Relaxed structures from a DFT study of Sn on In's site at the P core of the 90° Shockley partial in InP (F-43m)

They can include metastable forms and reference structures, such as a clean host or a free molecule. Learned potentials proposed many of the starting structures, and made any amorphous part.

The defect in the dipole's cell (In287P288Sn, charge +1), relaxed in r2SCAN:
576
Lattice="20.4103 -20.5032 0.021 22.9027 20.5032 -0.0398 0 0 16.707" pbc="T T T"
P 11.41 -10.672 0.022
P 21.138 -7.261 0.002
P 28.3 -7.268 0
In 8.951 -6.363 0.016
In 23.547 -6.399 -0.001
In 30.699 -6.441 0.022
P 30.778 -3.869 0.009
P 37.693 -3.93 -0.001
P 8.852 -3.811 0.014
P 23.699 -3.835 -0.006
In 3.964 -2.978 0.006
In 18.931 -2.986 -0.004
P 19.368 -0.452 -0.009
In 1.107 0.426 0.002
In 8.184 0.406 0.034
P 36.884 2.931 -0.01
P 22.077 2.99 -0.011
In 17.377 3.9 -0.006
In 24.487 3.87 -0.013
P 31.882 6.349 0.042
P 17.44 6.443 0.004
P 24.595 6.423 -0.006
In 19.829 7.282 -0.005
In 27.005 7.277 0.002
In 34.342 7.255 -0.008
P 12.646 9.789 -0.015
P 19.84 9.833 0.003
P 27.05 9.832 -0.005
In 15.039 10.622 0.031
In 22.233 10.695 -0.009
In 29.467 10.688 0.009
P 29.441 13.247 -0.014
P 22.182 13.251 -0.015
In 17.39 14.022 -0.004
In 24.585 14.106 -0.021
In 19.64 17.489 -0.031
P 3.531 -0.442 0.065
Sn 31.865 3.79 0.108
P 15.005 13.173 0.087
In 14.546 0.594 0.194
In 33.181 -3.106 0.292
P 33.932 -0.626 0.92
In 12.055 0.596 1.462
P 36.006 -0.631 1.75
P 12.755 -3.718 1.927
In 12.675 -6.294 2.03
P 30.037 -0.504 2.007
In 25.392 0.444 1.99
In 40.85 0.447 2.041
P 11.424 3.039 2.012
In 6.754 3.894 2.031
In 13.786 3.941 2.046
In 9.063 7.278 2.028
In 23.225 17.51 2.049
P 22.84 20.056 2.046
P 17.621 -17.508 2.09
In 20.036 -16.648 2.095
P 19.911 -14.095 2.092
P 27.08 -14.062 2.066
In 15.047 -13.254 2.1
In 22.32 -13.242 2.09
P 15.038 -10.681 2.094
P 22.284 -10.685 2.087
P 29.446 -10.682 2.076
In 31.856 -9.905 2.087
In 10.218 -9.758 2.12
In 17.469 -9.819 2.094
In 24.684 -9.824 2.087
P 31.843 -7.364 2.092
P 17.518 -7.255 2.099
P 24.718 -7.268 2.085
P 10.232 -7.176 2.102
In 19.946 -6.403 2.092
In 27.117 -6.428 2.084
P 27.222 -3.866 2.076
P 5.222 -3.816 2.106
P 20.101 -3.843 2.096
In 29.618 -3.056 2.095
In 36.518 -3.148 2.104
In 22.525 -2.968 2.078
In 7.646 -2.913 2.14
In 15.282 -2.926 2.058
P 15.908 -0.44 2.115
P 22.954 -0.426 2.055
In 4.782 0.43 2.13
In 18.28 0.425 2.106
P 4.388 2.976 2.07
P 18.509 2.982 2.082
P 25.721 2.993 2.056
In 28.16 3.844 2.105
In 35.584 3.75 2.066
In 20.899 3.854 2.082
P 35.514 6.332 2.076
P 21.003 6.411 2.085
P 28.235 6.401 2.084
P 13.839 6.475 2.08
In 16.243 7.261 2.093
In 23.399 7.284 2.086
P 16.243 9.808 2.115
P 23.434 9.841 2.083
P 30.71 9.814 2.09
In 18.633 10.66 2.093
In 25.841 10.703 2.084
P 18.584 13.214 2.094
P 25.811 13.262 2.072
In 20.97 14.084 2.077
In 28.227 14.129 2.077
P 20.837 16.64 2.059
In 34.225 -6.55 2.222
P 33.025 2.902 2.228
In 30.659 7.24 2.163
P 7.235 -0.376 2.252
P 34.17 -4.008 2.41
In 32.332 0.396 2.646
P 12.32 -0.418 3.853
In 28.82 0.419 4.046
In 37.091 0.422 3.995
In 11.646 -2.882 4.087
P 26.441 -0.442 4.131
P 39.565 -0.439 4.057
P 14.924 2.973 4.119
P 36.837 2.967 4.147
P 7.873 3.104 4.141
In 39.287 3.84 4.129
In 10.265 3.937 4.111
P 10.254 6.48 4.119
P 24.437 16.649 4.142
In 19.639 17.522 4.135
P 21.224 -17.52 4.181
In 23.627 -16.662 4.183
P 16.276 -14.105 4.182
P 23.504 -14.108 4.179
In 25.9 -13.253 4.172
In 18.701 -13.246 4.179
P 11.423 -10.673 4.197
P 18.676 -10.688 4.177
P 25.852 -10.7 4.174
In 28.249 -9.876 4.168
In 13.839 -9.76 4.174
In 21.091 -9.832 4.176
P 21.139 -7.273 4.174
P 28.247 -7.332 4.173
P 13.862 -7.179 4.151
In 30.659 -6.6 4.187
In 16.314 -6.361 4.183
In 23.543 -6.406 4.172
In 9.031 -6.233 4.194
P 30.643 -4.072 4.167
P 37.704 -3.906 4.206
P 16.434 -3.8 4.189
P 23.684 -3.848 4.166
P 9.067 -3.63 4.198
In 3.938 -2.99 4.184
In 18.901 -2.964 4.177
In 26.087 -2.992 4.163
P 3.537 -0.448 4.174
P 19.367 -0.433 4.233
In 1.134 0.433 4.151
In 14.717 0.401 4.192
In 21.795 0.436 4.175
P 29.354 2.941 4.194
P 22.094 2.988 4.162
In 17.311 3.83 4.161
In 24.507 3.858 4.154
P 17.407 6.389 4.179
P 24.614 6.42 4.164
In 19.799 7.249 4.173
In 34.315 7.25 4.174
In 12.651 7.285 4.168
In 27.025 7.29 4.177
P 12.639 9.826 4.174
P 19.826 9.805 4.177
P 27.079 9.854 4.165
In 15.048 10.61 4.212
In 22.219 10.678 4.172
In 29.502 10.732 4.175
P 22.173 13.234 4.164
P 29.511 13.311 4.156
In 17.393 14.039 4.189
In 24.574 14.095 4.158
In 31.826 3.784 4.346
P 31.885 6.354 4.251
P 15.025 13.151 4.266
In 8.359 0.587 4.38
In 32.93 -3.131 4.485
P 32.254 -0.632 5.122
In 10.845 0.588 5.651
P 30.178 -0.632 5.949
P 36.124 -0.503 6.138
In 40.82 0.432 6.149
In 29.583 -3.13 6.238
In 25.356 0.459 6.249
P 11.431 3.037 6.174
In 20.891 3.84 6.247
In 13.821 3.855 6.222
P 13.833 6.413 6.238
In 9.064 7.273 6.22
P 25.802 13.244 6.244
In 20.97 14.092 6.249
In 28.217 14.105 6.239
P 20.833 16.652 6.227
In 23.222 17.522 6.228
P 22.848 20.072 6.194
P 17.593 -17.519 6.261
In 20.016 -16.662 6.266
P 19.9 -14.105 6.27
P 27.079 -14.068 6.274
In 22.311 -13.252 6.268
In 15.077 -13.216 6.27
P 15.054 -10.652 6.257
P 22.276 -10.694 6.267
P 29.447 -10.682 6.26
In 31.851 -9.882 6.288
In 10.219 -9.758 6.284
In 17.483 -9.811 6.264
In 24.675 -9.832 6.259
P 17.531 -7.253 6.256
P 24.705 -7.277 6.262
P 31.842 -7.339 6.299
P 10.233 -7.176 6.279
In 27.107 -6.455 6.265
In 19.955 -6.403 6.261
In 12.674 -6.294 6.264
P 27.191 -3.898 6.261
P 5.202 -3.846 6.262
P 20.106 -3.848 6.255
P 12.743 -3.713 6.269
In 36.507 -3.054 6.277
In 22.527 -2.978 6.258
In 7.614 -2.92 6.264
In 15.25 -2.91 6.3
P 6.991 -0.434 6.315
P 22.955 -0.439 6.262
In 4.622 0.423 6.298
In 18.123 0.432 6.306
P 4.378 2.981 6.258
P 18.487 2.977 6.253
P 25.69 3.003 6.255
In 6.754 3.885 6.257
In 28.121 3.86 6.256
In 35.638 3.852 6.28
P 20.999 6.4 6.258
P 28.233 6.417 6.264
P 35.559 6.409 6.257
In 16.227 7.242 6.27
In 23.398 7.268 6.252
In 30.659 7.274 6.315
P 16.24 9.793 6.297
P 23.433 9.827 6.256
P 30.703 9.842 6.271
In 18.632 10.645 6.266
In 25.841 10.687 6.254
P 18.592 13.197 6.267
In 34.233 -6.533 6.367
P 15.662 -0.374 6.416
P 33.218 2.941 6.421
P 34.189 -3.985 6.485
In 33.849 0.463 6.82
P 10.574 -0.435 8.028
In 29.125 0.434 8.192
In 37.362 0.403 8.171
In 25.893 -13.205 8.346
P 25.87 -10.654 8.349
In 28.274 -9.825 8.345
P 13.896 -7.227 8.328
In 16.337 -6.393 8.35
P 16.486 -3.84 8.345
P 23.695 -3.839 8.348
In 18.93 -2.985 8.35
In 26.1 -2.965 8.342
In 11.272 -2.901 8.26
P 19.365 -0.452 8.344
P 39.744 -0.455 8.281
P 26.645 -0.435 8.26
In 21.766 0.44 8.329
P 36.872 2.936 8.346
P 7.931 2.981 8.322
P 22.072 2.989 8.342
P 29.393 2.975 8.313
P 15.004 3.106 8.334
In 10.292 3.892 8.274
In 17.379 3.899 8.348
In 24.483 3.867 8.34
In 39.291 3.855 8.325
P 10.252 6.44 8.301
P 24.598 6.421 8.347
In 12.653 7.245 8.325
In 19.83 7.281 8.349
In 34.308 7.262 8.347
P 12.646 9.789 8.339
P 27.053 9.83 8.348
In 22.235 10.693 8.344
P 22.183 13.25 8.339
P 29.441 13.25 8.338
In 17.39 14.021 8.35
In 24.586 14.106 8.333
P 24.454 16.661 8.316
In 19.638 17.491 8.322
P 21.211 -17.523 8.358
In 23.611 -16.66 8.361
P 16.279 -14.091 8.361
P 23.508 -14.101 8.357
In 18.703 -13.236 8.36
P 11.419 -10.663 8.376
P 18.675 -10.676 8.357
In 13.846 -9.793 8.352
In 21.091 -9.824 8.355
P 21.137 -7.263 8.355
P 28.301 -7.268 8.354
In 8.952 -6.361 8.369
In 23.546 -6.401 8.353
In 30.699 -6.437 8.376
P 30.78 -3.867 8.361
P 37.692 -3.932 8.353
P 8.853 -3.809 8.368
In 3.964 -2.979 8.36
P 3.53 -0.443 8.419
In 1.106 0.426 8.357
In 8.184 0.406 8.388
P 17.441 6.443 8.357
P 31.887 6.361 8.392
In 27.013 7.272 8.353
P 19.841 9.832 8.357
In 15.039 10.623 8.384
In 29.47 10.692 8.36
P 15.004 13.174 8.44
In 14.547 0.594 8.548
In 31.864 3.784 8.463
In 33.182 -3.092 8.641
P 33.932 -0.616 9.253
In 12.055 0.596 9.816
P 36.003 -0.629 10.095
P 12.755 -3.716 10.281
In 25.385 0.444 10.341
P 17.614 -17.508 10.445
In 20.031 -16.649 10.449
P 19.91 -14.096 10.445
P 27.08 -14.062 10.419
In 15.035 -13.259 10.45
In 22.319 -13.243 10.444
P 15.037 -10.683 10.446
P 22.284 -10.686 10.441
P 29.446 -10.682 10.43
In 31.856 -9.904 10.441
In 17.467 -9.821 10.447
In 24.684 -9.824 10.441
P 31.843 -7.363 10.445
P 24.719 -7.268 10.439
In 19.945 -6.404 10.445
In 27.118 -6.427 10.438
In 12.675 -6.292 10.383
P 27.226 -3.866 10.428
P 20.1 -3.844 10.449
In 22.522 -2.969 10.432
In 29.62 -3.045 10.445
In 15.282 -2.926 10.412
P 30.054 -0.501 10.358
P 22.948 -0.428 10.41
In 40.845 0.447 10.394
P 4.388 2.975 10.423
P 11.425 3.039 10.365
P 18.511 2.982 10.437
P 25.707 2.991 10.414
In 35.546 3.73 10.431
In 28.151 3.83 10.416
In 6.753 3.894 10.384
In 13.787 3.941 10.399
In 20.901 3.854 10.438
P 35.509 6.323 10.42
P 21.004 6.41 10.439
P 28.242 6.395 10.434
P 13.839 6.475 10.434
In 9.063 7.278 10.382
In 16.243 7.261 10.446
In 23.401 7.281 10.437
P 23.436 9.839 10.436
P 30.707 9.827 10.448
In 18.633 10.66 10.447
In 25.844 10.702 10.434
P 18.583 13.214 10.448
P 25.812 13.261 10.426
In 20.969 14.085 10.43
In 28.228 14.128 10.431
P 20.836 16.641 10.412
In 23.224 17.511 10.403
P 22.836 20.056 10.401
In 10.217 -9.754 10.467
P 17.518 -7.256 10.452
P 10.233 -7.172 10.456
P 5.223 -3.817 10.46
In 36.515 -3.144 10.455
In 7.646 -2.913 10.494
P 15.908 -0.44 10.47
In 4.782 0.43 10.484
In 18.28 0.425 10.46
In 30.67 7.251 10.474
P 16.243 9.808 10.468
In 34.223 -6.545 10.575
P 7.235 -0.376 10.606
P 33.035 2.885 10.609
P 34.166 -4.003 10.761
In 32.353 0.415 10.999
P 12.321 -0.418 12.208
In 37.081 0.423 12.342
In 11.646 -2.882 12.441
P 39.558 -0.438 12.412
In 28.825 0.419 12.384
P 21.225 -17.52 12.533
In 23.628 -16.662 12.536
P 16.274 -14.105 12.531
P 23.505 -14.108 12.532
In 25.901 -13.253 12.525
In 18.7 -13.247 12.532
P 11.423 -10.674 12.546
P 18.675 -10.688 12.531
P 25.852 -10.7 12.527
In 28.249 -9.875 12.522
In 13.839 -9.76 12.524
In 21.091 -9.832 12.529
P 21.139 -7.273 12.528
P 28.247 -7.331 12.527
P 13.862 -7.18 12.504
In 30.659 -6.597 12.54
In 16.314 -6.362 12.536
In 23.543 -6.406 12.524
In 9.031 -6.233 12.547
P 30.644 -4.069 12.518
P 16.434 -3.8 12.543
P 23.685 -3.848 12.519
In 3.938 -2.99 12.538
In 18.901 -2.964 12.531
In 26.088 -2.991 12.513
P 3.536 -0.448 12.528
P 26.444 -0.441 12.48
In 1.133 0.432 12.504
In 14.717 0.401 12.547
In 21.795 0.436 12.53
P 29.348 2.944 12.528
P 14.924 2.973 12.473
P 22.094 2.988 12.521
P 36.833 2.968 12.507
P 7.873 3.104 12.494
In 17.311 3.83 12.516
In 39.285 3.839 12.487
In 10.265 3.937 12.464
In 24.508 3.858 12.51
P 17.407 6.389 12.533
P 24.614 6.42 12.519
P 10.254 6.48 12.472
In 19.8 7.249 12.526
In 34.316 7.25 12.508
In 12.651 7.286 12.521
In 27.025 7.29 12.511
P 12.639 9.827 12.527
P 19.826 9.805 12.53
P 27.079 9.854 12.519
In 22.219 10.678 12.523
In 29.501 10.734 12.529
P 22.173 13.234 12.517
P 29.511 13.312 12.514
In 17.392 14.042 12.542
In 24.574 14.095 12.511
P 24.436 16.649 12.495
In 19.636 17.524 12.487
P 37.7 -3.903 12.559
P 9.067 -3.63 12.553
P 19.367 -0.433 12.588
P 31.882 6.363 12.589
In 15.048 10.611 12.564
P 15.024 13.153 12.617
In 8.359 0.587 12.734
In 31.814 3.796 12.655
In 32.931 -3.13 12.84
P 32.257 -0.63 13.482
In 10.845 0.588 14.005
P 30.177 -0.634 14.293
P 36.118 -0.495 14.495
In 40.819 0.43 14.5
P 11.43 3.037 14.528
P 22.847 20.072 14.547
P 17.599 -17.52 14.613
In 20.021 -16.661 14.619
P 19.901 -14.105 14.623
P 27.08 -14.067 14.627
In 22.312 -13.252 14.621
In 15.083 -13.218 14.62
P 15.052 -10.655 14.609
P 22.276 -10.693 14.62
P 29.448 -10.682 14.613
In 31.851 -9.882 14.641
In 10.22 -9.761 14.631
In 17.482 -9.812 14.617
In 24.675 -9.832 14.612
P 17.53 -7.254 14.609
P 24.705 -7.277 14.616
P 10.232 -7.179 14.632
In 27.107 -6.454 14.618
In 19.955 -6.404 14.615
In 12.674 -6.296 14.617
P 27.191 -3.897 14.613
P 5.202 -3.846 14.617
P 20.107 -3.848 14.608
P 12.743 -3.715 14.623
In 29.583 -3.135 14.59
In 36.506 -3.051 14.631
In 22.529 -2.977 14.61
In 7.613 -2.92 14.618
P 22.959 -0.437 14.616
In 25.362 0.458 14.597
P 4.379 2.981 14.611
P 18.486 2.977 14.609
P 25.703 3.004 14.615
In 20.89 3.84 14.603
In 6.755 3.885 14.61
In 13.82 3.856 14.575
In 28.128 3.875 14.573
In 35.653 3.854 14.642
P 13.833 6.413 14.591
P 20.998 6.401 14.612
P 28.224 6.424 14.618
P 35.557 6.406 14.6
In 16.227 7.243 14.623
In 9.065 7.273 14.573
In 23.397 7.27 14.604
In 30.644 7.271 14.631
P 16.24 9.793 14.65
P 23.431 9.828 14.609
P 30.705 9.836 14.631
In 18.631 10.646 14.619
In 25.839 10.687 14.605
P 18.592 13.199 14.619
P 25.802 13.244 14.597
In 20.97 14.092 14.602
In 28.216 14.106 14.594
P 20.832 16.652 14.578
In 23.222 17.522 14.58
P 31.843 -7.338 14.652
In 34.234 -6.535 14.721
In 15.25 -2.911 14.653
P 6.991 -0.434 14.668
In 4.623 0.424 14.65
In 18.122 0.432 14.661
P 34.19 -3.986 14.84
P 15.662 -0.375 14.77
P 33.187 2.94 14.795
In 33.836 0.432 15.205
P 10.573 -0.436 16.382
In 29.149 0.409 16.531
In 37.365 0.393 16.529
In 11.271 -2.902 16.613
P 39.748 -0.456 16.635
P 26.655 -0.423 16.61
In 10.292 3.892 16.628
P 21.214 -17.523 16.71
In 23.614 -16.66 16.715
P 16.281 -14.09 16.715
P 23.508 -14.1 16.71
In 18.706 -13.235 16.713
In 25.893 -13.204 16.699
P 18.675 -10.675 16.711
P 25.87 -10.654 16.702
In 13.845 -9.8 16.705
In 21.092 -9.822 16.709
In 28.275 -9.825 16.699
P 13.892 -7.232 16.681
In 16.335 -6.395 16.703
P 16.485 -3.842 16.698
In 26.105 -2.96 16.694
In 21.769 0.441 16.682
P 7.931 2.981 16.676
P 29.411 2.988 16.672
P 15.002 3.106 16.688
In 39.305 3.856 16.676
P 10.252 6.44 16.654
In 12.653 7.245 16.679
P 24.454 16.661 16.668
